Crystal, Symmetry, Case, Theory, Result, experiment
Li2CdGeS4, "Pmn21, orthorhombic", -, HSEsol, magnetic moment 0.0 μB/atom, -
Tl3PbInTe3, "Fmm2, orthorhombic", -, r2SCAN+rVV10, bulk modulus B 31 GPa, -
Cs2HfCl6, Fm-3m, gap: HSE06, "the Bethe-Salpeter equation (on r2SCAN's bands, from HSE06's gap)", "E_opt (lowest bright exciton, band gap from HSE06) 3.97 eV", -
La2SeI4, "C2/m, monoclinic", -, DD-r2SCANH with spin-orbit coupling, theoretical band gap 2.1 eV, -
Ca2AuO2Cl, "R-3m, rhombohedral", -, r2SCAN+rVV10, ρ 5.13 g cm⁻³; energy above the convex hull of competing phases 28 meV per atom; cohesive energy E_c 4.93 eV atom⁻¹, -
MnSnN2, Pna21, -, r2SCAN+rVV10, largest altermagnetic splitting between spin-up and spin-down bands 0.13 eV; average altermagnetic (AM) splitting of opposite-spin bands 0.019 eV; energy of the lowest non-altermagnetic order relative to the lowest altermagnetic order 28.0 meV per magnetic atom, -
FrSbPo2, "R-3m, rhombohedral", -, HSE06, theoretical band gap 0.4 eV, -
ThS2, P-3m1, -, r2SCAN+rVV10, ρ 5.50 g cm⁻³; cohesive energy E_c 6.29 eV atom⁻¹, "ThS2 (C23, Pnma): density = 7.234 g/cm³; ThS2 (Pnma): cohesive energy = 6.15 eV per atom (heats of formation)"
FeVO4, "I41md, tetragonal", transition: Néel, PBE+U linear response, paramagnetic Curie temperature θ_p from linear-response theory -432 K; spin-wave bandwidth (linear response) 32 meV; magnon velocity from linear response 9.7 km s⁻¹, -
Na4SiS4, P-421c, -, PBE, magnetic moment 0.0 μB/atom, -
LiAlGeN2, "P-3m1, trigonal", -, r2SCAN+rVV10, bulk modulus B 66 GPa, -
SrLuAlO4, "I4mm, tetragonal", -, r²SCAN, ΔH_f -3.4 eV atom⁻¹, -